{"compound": "ordered In₀.₅Ga₀.₅AlO₃", "space_group": "Cm", "method": "r²SCAN+rVV10", "G [GPa]": 79, "Young's modulus (Y) [GPa]": 206}
{"compound": "Ba1 H2 Ni3 O10 V2", "space_group": "R-3m", "method": "r²SCAN+U", "G [GPa]": 41, "Young's modulus (Y) [GPa]": 108}
{"compound": "ordered CaMg₀.₅Zn₁.₅", "space_group": "R-3m", "method": "r²SCAN+rVV10", "G [GPa]": 28, "Young's modulus (Y) [GPa]": 70}
{"compound": "Cu15 Ge8 Mg8 Nb1 Te32", "space_group": "I-4", "method": "r²SCAN+rVV10", "G [GPa]": 19, "Young's modulus (Y) [GPa]": 50}
{"compound": "Ba2 O8 P2 Sr1", "space_group": "R-3m", "method": "r²SCAN", "G [GPa]": 39, "Young's modulus (Y) [GPa]": 101}
{"compound": "Cu2 O7 Sr4", "space_group": "Cmmm", "method": "r²SCAN", "G [GPa]": 32, "Young's modulus (Y) [GPa]": 82}
{"compound": "Mg1 Te1 Y2", "space_group": "Cmcm", "method": "r²SCAN+rVV10", "G [GPa]": 29, "Young's modulus (Y) [GPa]": 73}
{"compound": "Mn1 P1 Ru1", "space_group": "P-62m", "method": "r²SCAN", "G [GPa]": 95, "Young's modulus (Y) [GPa]": 246}
{"compound": "Bi5 Cu4 S10", "space_group": "C2/m", "method": "r²SCAN", "G [GPa]": 22, "Young's modulus (Y) [GPa]": 57}
{"compound": "Ca2 In1 Rh3", "space_group": "R-3m", "method": "r²SCAN", "G [GPa]": 44, "Young's modulus (Y) [GPa]": 116}
{"compound": "Mo1 O32 Zr15", "space_group": "P1", "method": "r²SCAN", "G [GPa]": 93, "Young's modulus (Y) [GPa]": 240}
{"compound": "ordered Cd₀.₅Zn₀.₅Te₀.₇₅Se₀.₂₅", "space_group": "C2", "method": "r²SCAN+rVV10", "G [GPa]": 19, "Young's modulus (Y) [GPa]": 51}